Computed values

HISS predicts that a neutral Zr vacancy (3-fold site) in Hf2Zr3N4 (P-3m1) (36-atom cell) has a density of states within about 0.4 eV of the Fermi level of 0.318 states/eV per atom. v2-sregTM gives Y6SbP2S3 (C2/m) a density of states within about 0.4 eV of the Fermi level of 0.312 states/eV per atom. HISS predicts that CaTiIr2Ge (#119) has a density of states within about 0.4 eV of the Fermi level of 0.439 states/eV per atom. HISS predicts that a S(C) center (site 4 of 4) in ordered TiTa0.75Nb0.25C2 (#2) (1 in every 16 substituted) has a density of states within about 0.4 eV of the Fermi level of 0.244 states/eV per atom. r2SCAN+D3(BJ) gives Nb5SeO (#65) a density of states within about 0.4 eV of the Fermi level of 0.665 states/eV per atom. mBEEF predicts that TaW2CrN4 (P1) has a density of states within about 0.4 eV of the Fermi level of 0.331 states/eV per atom and a largest spin moment on one atom of 2.594 μB. r2SCAN+SOC gives a V(Pd)× center (site 1 of 2) in ScHfPd6 (#194) (32 atoms per supercell) a density of states within about 0.4 eV of the Fermi level of 0.365 states/eV per atom. HSEsol predicts that Pt substituting for Au (next to 3 Au) in La2Au3Cu (Pmm2) (1 in 12) has a density of states within about 0.4 eV of the Fermi level of 0.557 states/eV per atom. DFT (r2SCAN) predicts that a Se(N) center (next to 4 Nb and 2 Zr) in ZrNbCN (#25) (1 in every 8 substituted) has a density of states within about 0.4 eV of the Fermi level of 0.268 states/eV per atom. AM05 predicts that an In(Mo) center in TaMoN (#129) (1 in every 8 substituted) has a density of states within about 0.4 eV of the Fermi level of 0.344 states/eV per atom. optB88-vdW predicts that Nb7ReRh8 (#12) (distant dopant pair) has a density of states within about 0.4 eV of the Fermi level of 0.786 states/eV per atom. DFT (PBEsol) gives a Sr(Ba) center in BaCoSi2 (#59) (1 in every 8 substituted) a density of states within about 0.4 eV of the Fermi level of 0.541 states/eV per atom. r2SCAN+SOC predicts that a neutral Ag-on-Sc antisite in Sc3Ag4Ge2 (P31m) (27-atom cell) has a density of states within about 0.4 eV of the Fermi level of 0.470 states/eV per atom. DFT (r2SCAN) gives a V(Ni)× center (site 3 of 5) in PtNi5GeSi5 (#6) (24 atoms per supercell) a density of states within about 0.4 eV of the Fermi level of 0.288 states/eV per atom. hybrid DFT (HSE06) predicts that Cd substituting for In (site 2 of 4) in In4Au3SnBi (P3m1) (1 in 16) has a density of states within about 0.4 eV of the Fermi level of 0.319 states/eV per atom. DFT (PBEsol) predicts that CaCuO2 (#65) has a density of states within about 0.4 eV of the Fermi level of 0.187 states/eV per atom, a shear modulus (Hill average) of 70.96 GPa, a Young's modulus (Hill average) of 181.0 GPa, a Poisson's ratio (Hill average) of 0.276, a longitudinal speed of sound in a polycrystal of 6.834 km/s and a transverse speed of sound in a polycrystal of 3.803 km/s. DFT (LDA) gives RuRh2Pt6 (#12) a density of states within about 0.4 eV of the Fermi level of 1.505 states/eV per atom. DFT (PBEsol) predicts that ordered Ba0.5Sr0.5InP (#74) has a density of states within about 0.4 eV of the Fermi level of 0.316 states/eV per atom, a shear modulus (Hill average) of 21.77 GPa, a Young's modulus (Hill average) of 54.58 GPa, a highest zone-centre vibration of the computed cell of 312.7 cm⁻¹, an energy of mixing from SrInP and BaInP in the P4/nmm structure of 10.39 meV/atom and a Poisson's ratio (Hill average) of 0.253. DFT (r2SCAN) predicts that a Pd(Ag) center in MgAgSn (#139) (1 in every 10 substituted) has a density of states within about 0.4 eV of the Fermi level of 0.329 states/eV per atom. HISS gives ordered Zn2MgIn0.5Ga0.5 (#2) a density of states within about 0.4 eV of the Fermi level of 0.277 states/eV per atom and an energy of mixing from Zn2GaMg and Zn2InMg in the C2/m structure of 6.463 meV/atom. TM predicts that a Si(Ta)× center in HfTa2WSi2 (#42) (36 atoms per supercell) has a density of states within about 0.4 eV of the Fermi level of 0.582 states/eV per atom. r2SCAN+rVV10 predicts that rutile VO2 (#136) has a density of states within about 0.4 eV of the Fermi level of 0.465 states/eV per atom, a spin polarisation near the Fermi level of 99.57 % and a largest spin moment on one atom of 1.113 μB. DFT (r2SCAN) predicts that Co substituting for Pt in Nb2PtSi2 (P4/mbm) (1 in 6) has a density of states within about 0.4 eV of the Fermi level of 0.522 states/eV per atom. r2SCAN+rVV10 predicts that ordered TaWSe3.5Te0.5 (#6) has a density of states within about 0.4 eV of the Fermi level of 0.421 states/eV per atom.